HSE06+D3(BJ) run on HfSn2S2Se4 in Cm finished: computed band gap E_g = 0.91 eV
HSE03 run on strontium selenate in I41/a finished: computed band gap E_g = 5.59 eV
optPBE-vdW run on Ca2HfBiO6 (calcium hafnium bismuth oxide) in C2/m finished: computed band gap E_g = 0.00 eV
r2SCAN+D3(BJ) run on PtPd3Se8 (platinum palladium selenide) in C2/m, sheet, 1-layer slab finished: computed band gap E_g = 0.86 eV
HSE12s run on Mg-Pt-Cu compound Mg4PtCu in I422, (100) slab, film thickness 6.4 Å finished: computed band gap E_g = 0.00 eV
DFT-HSE06 run on CsTiSeS2 in P-1, (100) surface, 21.5 Å film finished: computed band gap E_g = 1.79 eV
DFT-HSE06 run on Na4AgI5 (sodium silver iodide) in R-3m, (11-20) slab, film thickness 6.7 Å finished: computed band gap E_g = 3.30 eV
DFT-HSE06 run on alpha-TeVO4 finished: computed band gap E_g = 2.70 eV